First-principles data

Crystal & Space group & Case & Theory & Remark & Result \\
\hline
indium-doped wurtzite AlN (16.7% of cation sites) with dopants filling consecutive basal planes in turn & - & stress-free, Al40In8N48 cell & r2SCAN+rVV10 & not checked against measurements & lattice constant a 3.169 Å; lattice constant c 5.130 Å \\
sinoite (Si2ON2) & - & Ru incorporated on the Si sublattice & r2SCAN with HSE06 band edges & less sure for a partly filled d or f shell; a charge may not be stable; the host's gap may be too narrow & transition level above valence band (-1/-2) 5.12 eV; transition level below conduction band (-1/-2) 1.49 eV \\
gaseous [Cu(iPr-amd)]2 & - & name: (N,N'-diisopropylacetamidinato)copper dimer & ωB97X-D3(BJ) & - & Cu-Cu distance 2.441 Å; shortest Cu-N distance 1.905 Å \\
C49 TiSi2 & No. 63 & - & RPBE + Boltzmann transport & the same calculation in r2SCAN missed its lab check & electron mean free path at 295 K, as ρλ over the phonon-limited resistivity (along a) 13.0 nm; electron mean free path at 295 K, as ρλ over the phonon-limited resistivity (along b) 10.8 nm; electron mean free path at 295 K, as ρλ over the phonon-limited resistivity (along c) 13.3 nm; current-weighted electron mean free path at 295 K (along a) 14.3 nm; current-weighted electron mean free path at 295 K (along b) 11.9 nm; current-weighted electron mean free path at 295 K (along c) 14.3 nm \\